Calculated properties

Formula	System	Method	Remark	Result
monoclinic HfO2	aluminum-barium pair (Al_Hf–Ba_Hf), charge -3, atom: Al with 5 O at 1.78 to 2.01 Å, part of the defect	r²SCAN ΔSCF	such values missed their lab check, which had only other elements	core-level Al 2p binding-energy shift (relative to Al on Hf's site at charge -1) -0.83 eV; initial-state part of the Al 2p shift (relative to Al on Hf's site at charge -1) -0.86 eV; final-state (screening) part of the Al 2p shift (relative to Al on Hf's site at charge -1) 0.03 eV
Al2O3 on Al0.25Ga0.75N(0001)	Al atom (bonded to 4 O at 1.86 to 2.08 Å; 1.6 Å from the defect's centre; 4.1 Å into the amorphous Al2O3 from the interface at the Ga face (0001) of Al0.25Ga0.75N) at an O vacancy (charge 0; 3.6 Å into the amorphous Al2O3 from the interface at the Ga face (0001) of Al0.25Ga0.75N) in a stack	PBEsol ΔSCF on HSE06 geometries	atoms' shifts narrowly missed their lab check; one small model of the interface; the glass has partly ordered; the frozen core made Al's shifts 12% off in test molecules; includes this model's interface dipole	core-level Al 2p binding-energy shift (relative to the mean line inside the Al0.25Ga0.75N without the defect) 0.43 eV; initial-state part of the Al 2p shift (relative to the mean line inside the Al0.25Ga0.75N without the defect) 0.43 eV; final-state (screening) part of the Al 2p shift (relative to the mean line inside the Al0.25Ga0.75N without the defect) 0.00 eV